{"formula": "amorphous oxide of Ga and Zn in the atomic ratio 1:2", "case": "Ga atom (bonded to 4 O; 3.53 Å from the defect) at interstitial H (charge -1; as H on metal; nearest metals Zn at 1.6 Å, Zn at 1.7 Å, Ga at 2.7 Å, Zn at 3.0 Å and Ga at 3.5 Å)", "xc": "HSE06 on r²SCAN geometries", "remark": "such values missed their lab check; a learned potential made the glass; usually not the lowest form at this charge; includes a lasting rearrangement of the glass", "⁷¹Ga quadrupole coupling C_Q (eQV_zz/h) [MHz]": -11.8}
{"formula": "amorphous HfO₂/amorphous Al₂O₃ heterostructure", "case": "O atom (bonded to 3 Al at 1.78 to 1.91 Å; 5.5 Å into the amorphous Al2O3 from the interface) in a stack", "xc": "PBEsol ΔSCF on HSE06 geometries", "remark": "atoms' shifts narrowly missed their lab check; one small model of the interface", "core-level shift (CLS) of O 1s from its mean binding energy at interior sites of the amorphous Al₂O₃ [eV]": 0.09, "initial-state component of the oxygen 1s chemical shift from the mean peak position inside the amorphous Al₂O₃ [eV]": 0.02, "screening contribution to the O 1s binding energy shift relative to the average in the amorphous Al₂O₃ interior [eV]": 0.07}
{"formula": "the aqueous cleavage of the Si-P bond of SiF3-PH2 (a cluster model of phosphorus-doped silicon) by HF2⁻", "case": "3 further explicit waters, etchant at 1 mol/L, associative path", "xc": "r²SCAN-D4/SMD//B3LYP-D4", "remark": "this method missed its lab check", "product-complex free energy at 25 °C, referenced to the free reactants [kJ/mol]": -125.3}
{"formula": "oxidation of the Si-Si bond of SiH₂F-SiH₃ (Si cluster model) by H₂O₂(aq) with F⁻(aq)", "case": "microsolvated by 3 additional waters, 1 M etchant with its components preassociated, oxidation via a stepwise route", "xc": "ωB97M-V/C-PCM//B3LYP-D4", "remark": "this method missed its lab check; no saddle was found, so a constrained structure stands in for it", "first transition-state free energy with respect to infinitely separated reactants (silicon–oxygen bond formation and hydrogen transfer, 25 °C) [kJ/mol]": 38.7}
{"formula": "gaseous YCl2(NMe2)", "case": "name: dichloro(dimethylamido)yttrium", "xc": "binary-encounter-Bethe (BEB) theory on G0W0 levels//ωB97X-D3(BJ)", "remark": "not checked against measurements", "total electron ionization cross section at 10 eV [Å²]": 0.183, "total electron ionization cross section at 12 eV [Å²]": 0.860, "total electron ionization cross section at 15 eV [Å²]": 3.62, "total electron ionization cross section at 20 eV [Å²]": 8.30, "total electron ionization cross section at 30 eV [Å²]": 14.4, "total electron ionization cross section at 50 eV [Å²]": 19.3}
{"formula": "GaSb", "case": "platinum substituting for gallium", "xc": "HSE06", "remark": "an unsure finite-size correction", "ZPL energy for electron capture by the 0 charge state [eV]": 0.55, "relaxation energy for electron capture in charge state 0 [eV]": 0.16, "⟨ħω⟩ (e⁻ capture, initial q = 0) [meV]": 16, "lower bound on the Huang–Rhys factor S for electron capture in charge state 0": 9.6, "classical barrier height Eb for radiationless electron capture at defect charge 0 [eV]": 0.25, "peak photon energy emitted if electron capture by the 0 charge state is radiative [eV]": 0.39}
{"formula": "monoclinic ZrO₂", "case": "carbon substituting for oxygen neighboring yttrium substituting for zirconium, charge -1, on the O site with 4 Zr at 2.15 to 2.27 Å, atom: C with 1 O at 1.57 Å, 3 Zr at 2.09 to 2.32 Å and 1 Y at 2.44 Å, part of the defect", "xc": "HSE06 ΔSCF on r²SCAN geometries", "remark": "such values missed their lab check", "C 1s binding energy minus that of interstitial carbon in charge state +4 [eV]": -10.03}
{"formula": "AlN", "case": "boron substituting for aluminum neighboring calcium substituting for aluminum, charge 0, spin 1/2, about Cs symmetry, nucleus: Ca with 4 N at 2.19 to 2.26 Å, part of the defect, 3.0 Å from the atom with the most spin", "xc": "PBEsol on HSE06 geometries", "remark": "the isotropic part lacks core polarization", "a_iso for calcium-43 [MHz]": 0.30, "anisotropic ⁴³Ca hyperfine constant b (A∥ = a + 2b) [MHz]": -0.43}
{"formula": "short-circuited metal-ferroelectric-metal capacitor of P4mm PbTiO₃(001) with NbO₂-terminated SrNbO₃(001) as the metal", "case": "17 cation planes thick, ending in PbO, cubic perovskite SrNbO3 strained to fit the film, started as one domain, polarity named as it started", "xc": "TASK on r²SCAN+rVV10 geometries", "remark": "the same calculation in HSE06 missed its lab check; the film split into two opposed domains, so its polarization and field are only means; the relaxation didn't fully converge; sensitive to the k-mesh; sensitive to spin; carriers spilled into the film in r2SCAN+rVV10, so barriers and fields reflect a pinned band edge, not the interface; rough, as the potential in the film isn't linear", "φBn at the interface where P points from the electrode into the film [eV]": -0.47, "electron barrier Φe at the interface with positive bound polarization charge [eV]": -0.70, "Schottky barrier for holes ΦBp (P away from the contact) [eV]": 2.84, "hole barrier Φh at the interface with positive bound polarization charge [eV]": 3.08}
{"formula": "an Al dangling bond (backed by three N) with Ge in place of the Al near the interface of Si3N4 on the polar faces of Al0.25Ga0.75N", "case": "0.7 Å into the Al0.25Ga0.75N from interface 1, the metal face, (0001), of Al0.25Ga0.75N against Si3N4", "xc": "HSE06", "remark": "one site in one model; a hybrid's energy for a metal is a doubtful reference; not checked against measurements", "passivation reaction energy (negative if exothermic) exchanging atoms with Ge and fcc Al (Fermi level at mid-gap of Al0.25Ga0.75N) [eV]": 2.52}
{"formula": "initially bare amorphous HfO₂, then with 7.5 HBr per nm² added", "case": "recoil ejection of Br from the surface, kick along the outward normal to the Br atom, which has no covalent bonds to the surface and lies 2.23 Å below the highest atom, 1.19 nm² cell at 0 K, one trajectory after a recoil of 5.44 eV", "xc": "r²SCAN molecular dynamics", "remark": "a learned potential made the glass", "maximum restoring force on the Br atom [eV/Å]": 1.19, "upward shift of the bromine atom where the force is largest [angstrom]": 1.29, "off-normal flight angle at the point of Br escape [deg]": 4, "in-plane kinetic energy of Br on leaving the surface [eV]": 0.01, "slab kinetic energy as the Br atom clears the surface [eV]": 0.13, "max. displacement in the slab as the Br gets clear [angstrom]": 0.77}
{"formula": "TaN", "sg": "P-62m", "case": "ε phase, tension parallel to [2-1-10] under uniaxial-stress conditions", "xc": "r²SCAN", "Cauchy stress at 1% tensile strain [GPa]": 4.57, "Cauchy stress at 2.5% tensile strain [GPa]": 11.2, "Cauchy stress at 5% tensile strain [GPa]": 21.6, "Cauchy stress at 7.5% tensile strain [GPa]": 30.9, "Cauchy stress at 10% tensile strain [GPa]": 39.3, "Cauchy stress at 12.5% tensile strain [GPa]": 46.5}
{"formula": "antiferrodistortive SrTiO₃", "case": "manganese substituting for titanium, charge 0, spin 3/2, about C1 symmetry, nucleus: O with 1 Ti at 1.91 Å, 1 Mn at 1.96 Å and 3 Sr at 2.68 to 2.77 Å, 1.96 Å from the atom with the most spin", "xc": "HSE06", "remark": "some of the distortion may be the host's own; its structure isn't quite that of the measured centre", "isotropic hyperfine parameter a for ¹⁷O [MHz]": 0.76, "¹⁷O anisotropic hfi parameter (A∥ − a)/2 [MHz]": 1.81, "¹⁷O NQCC [MHz]": -3.60, "electric field gradient asymmetry parameter": 0.01, "spin-up minus spin-down electron count in the atom's Voronoi cell [electrons]": 0.005, "PAW-sphere s spin population of the atom [electrons]": -0.001}
{"formula": "the gas-phase ligand exchange Ti(CH3)Cl3 + SiH2Cl2 → TiHCl3 + SiHCl2CH3", "xc": "r²SCAN-D4//ωB97X-D3(BJ)", "remark": "not checked against measurements", "ΔH_rxn at 298 K [kJ/mol]": 6.4}
{"formula": "rock salt Al0.67Sc0.33N with P on 4.17% of the anion sites", "case": "stress-free, one quasi-random Al32Sc16P2N46 cell", "xc": "HSE06 on r²SCAN+rVV10 geometries", "remark": "the same calculation in r2SCAN+rVV10 missed its lab check", "relative energy (wurtzite phase = 0) [meV per formula unit]": 187.9}
{"formula": "low quartz (SiO₂)", "case": "zirconium substituting for silicon neighboring zirconium substituting for silicon, charge +1, spin 1/2, about C1 symmetry, nucleus: Si with 4 O at 1.61 Å, 4.24 Å from the atom with the most spin", "xc": "PBEsol on HSE06 geometries", "remark": "the isotropic part lacks core polarization", "²⁹Si Fermi contact term [MHz]": -0.27, "axial spin-dipolar term b of the ²⁹Si A-tensor (A∥ = a_iso + 2b) [MHz]": -0.23}